Calculated properties

Ca₂MgHg₄Ga₃ (P4̄m2) by DFT (r2SCAN) => cell volume per atom 22.9 Å3/atom
Pb3Cd2Se5 (R-3m), +2% uniaxial strain along [11-20] by DFT (PBEsol) => cell volume per atom 26.0 Å3/atom